First-principles data

We ran DD-RSH-CAM on an As_{Cd} center in CdMg₃Te₄ (#215) (ordered alloy) and found that its distance from the As atom to its nearest neighbour, Te (charge +1) is 2.75 Å, its displacement of the As atom from the lattice site (charge +1) is 0.01 Å, its distance from the As atom to its nearest neighbour, Te (charge 0) is 2.77 Å, its displacement of the As atom from the lattice site (charge 0) is 0.65 Å, its distance from the As atom to its nearest neighbour, Te (charge -1) is 2.79 Å and its displacement of the As atom from the lattice site (charge -1) is 1.14 Å.